Calculated properties

With DFT (r2SCAN), we obtain for an O atom (bonded to 2 In and 1 Ga; 3.06 Å from the defect) at an O vacancy holding one H (charge +1; as H on metal; the missing O was bonded to 3 In and 1 Ga; nearest metals Ga at 1.9 Å, In at 2.1 Å, In at 2.3 Å, In at 2.7 Å and In at 3.6 Å) in indium gallium oxide (amorphous, 1 In per 2 Ga) (remark: not checked against measurements; a learned potential made the glass; without the cell's charged background, about 0.2 eV higher per unit of positive charge; with the core hole its sign may differ) an O 1s binding energy shift in the initial-state approximation, relative to the O mean in the pristine film of 0.00 eV and a defect-induced initial-state shift in the O 1s binding energy of the same atom of 0.12 eV.
With G0W0@ωB97X-D3(BJ)//ωB97X-D3(BJ), we obtain for gaseous PO(OH) (name: hydroxooxophosphorus) an ionization energy of occupied level 1, counted from the highest, degenerate levels grouped of 11.3 eV, an ionization energy of occupied level 2, counted from the highest, degenerate levels grouped of 12.8 eV, an ionization energy of occupied level 3, counted from the highest, degenerate levels grouped of 13.0 eV, an ionization energy of occupied level 4, counted from the highest, degenerate levels grouped of 15.0 eV, an ionization energy of occupied level 5, counted from the highest, degenerate levels grouped of 15.4 eV and an ionization energy of occupied level 6, counted from the highest, degenerate levels grouped of 16.8 eV.
Calculations on a Ga atom (bonded to 5 O; 3.73 Å from the defect) at an O vacancy holding one H (charge +1; as H on metal; the missing O was bonded to 3 Ga; nearest metals Ga at 1.8 Å, Ga at 1.8 Å, Ga at 2.0 Å, Zn at 2.9 Å and Ga at 3.0 Å) in gallium zinc oxide (amorphous, 5 Ga per 1 Zn) with LAK on r²SCAN geometries (remark: such values missed their lab check; a learned potential made the glass) yield a NQCC C_Q for Ga-71 of -17.5 MHz.
With DFT (r2SCAN), we obtain for an O-vacancy defect near the HfO2(100) (orthorhombic)/SiO2 (amorphous) interface (3.0 Å into the amorphous SiO2 from interface 1, at a site bonded to 2 Si, Fermi level at the VBM of orthorhombic HfO2, against O2 molecules) (remark: one site in one model; not checked against measurements) a defect formation energy in charge state +2 of 2.70 eV, a defect formation energy in charge state +1 of 4.50 eV and a defect formation energy in charge state 0 of 5.60 eV.
With DFT-LDA, we obtain for rutile TiO2 with 1 Ce for Ti in 16 formula units (stress-free, space group Fmm2, the ideal rutile cell's axes a ≤ b) (remark: the same calculation in r2SCAN+rVV10 missed its lab check; the rutile cell can't hold a distortion that may lower it; functionals disagree on how polar it is; the cell is polar, so this may be a frozen ferroelectric's response; its symmetry isn't settled; undoped rutile TiO2 comes out much too soft) a soft-mode frequency (E ∥ a) of -14 cm⁻¹, a soft-mode frequency (E ∥ b) of -14 cm⁻¹, a soft-mode frequency ω_s in the c direction of 22 cm⁻¹, a ratio of the soft-mode dielectric strength to the ionic permittivity along a of 0.86, a ratio of the soft-mode dielectric strength to the ionic permittivity along b of 0.86 and a c-axis soft-mode contribution normalized to the c-axis ionic dielectric constant of 0.90.
With PBEsol on HSE06 geometries, we obtain for a Ga vacancy next to a Mn-for-Ga substitution in wurtzite GaN [P63mc] (charge -3, spin 2, about Cs symmetry, nucleus: Ga with 4 N at 1.92 to 1.96 Å, 3.19 Å from the atom with the most spin, mean of 2 alike) (remark: may be spin-contaminated) a ⁶⁹Ga quadrupolar coupling constant C_Q of -6.81 MHz and an integrated spin magnetization in the atom's Voronoi volume of 0.014 electrons.
Calculations on the band of the umbrella of CH3 bonded to N (mixed with the antisymmetric deformation of CH3 bonded to N; 6 modes per cell) at the reacting site after the step Zr-O-H* + Hf(NMe2)4 → Zr-O-Hf(NMe2)3* + HNMe2 (earlier: ZrCl4 binds at O-H and loses Cl as HCl, then H2O replaces the grafted group's Cl with OH, releasing HCl (three times)) on α-cristobalite SiO2(101) with 4.9 single silanols per nm² (1.6 nm² cell) with r²SCAN+rVV10 (remark: such values missed their lab check in r2SCAN+rVV10; the product may have lower forms) yield a harmonic wavenumber of the lowest mode in the band of 1420 cm⁻¹ and a highest harmonic normal-mode frequency within the band of 1456 cm⁻¹.
With hybrid DFT (HSE06), we obtain for a N-for-O substitution next to a Li-for-Ga substitution in β-Ga2O3 [C2/m] (charge +2, spin 1/2, on the Ga site with 4 O at a mean 1.84 Å and the O site with 3 Ga at a mean 1.87 Å, about C1 symmetry, nucleus: O with 4 Ga at 1.88 to 2.10 Å, 3.63 Å from the atom with the most spin) a p-orbital spin population in the atom's PAW sphere of 0.005 electrons.
Calculations on a Co-for-Nb substitution in NbSi2 [P6222] with optB86b-vdW on r²SCAN geometries (remark: not checked against measurements) yield a heat of solution of cobalt (references: bulk Co and bulk Nb) of 2.06 eV.
With DFT (r2SCAN), we obtain for a Ga vacancy next to antisite Zn on the Ga sublattice in ZnGaInO4 [P2/m] (with its cations ordered, net spin 4 μB at charge +2 and 3 μB at charge +1) (remark: the same atoms are lower as another defect; one charge would lose its carrier to a band; depends on the cell's size; such energies were too low in their lab check) a vertical transition energy for radiative electron capture, initial charge state +2 of 1.77 eV.
With DD-RSH-CAM, we obtain for a K-for-Y substitution in Al3YN4 [Cm] (an ordered alloy) a full width at half maximum of the emission band at 300 K for electron capture at charge 0 of 0.60 eV.
Calculations on the reaction Si2H6(g) → SiH3* + SiH3* (dissociative adsorption; SiH3 goes to the In atom and SiH3 to the Sb atom) at two bonded surface atoms (bare In and bare Sb) on clean (110) surface of InSb (1.80 nm² cell) with transition-state theory on r²SCAN+rVV10 (remark: this method missed its lab check on barriers) yield a log10 of the reaction rate per free site in s⁻¹ from the gas at 1 Torr and 300 °C of -7.8, a log10 of the reaction rate per free site in s⁻¹ from the gas at 1 Torr and 400 °C of -6.3, a log10 of the reaction rate per free site in s⁻¹ from the gas at 1 Torr and 500 °C of -5.1, a log10 k (s⁻¹) for barrier crossing from the adsorbed state, 300 °C of -1.6, a log10 k (s⁻¹) for barrier crossing from the adsorbed state, 400 °C of 0.5 and a log10 k (s⁻¹) for barrier crossing from the adsorbed state, 500 °C of 2.1.